DFT results

formula  case  functional  remark  segregation energy from a substitutional site in bulk Cu (negative if bound) (most stable site) [eV]
Ru-doped Cu Σ5 (310)[001] symmetric tilt grain boundary (fcc)  one solute per 0.81 nm² of boundary area  r2SCAN meta-GGA  this method missed its lab check  -0.28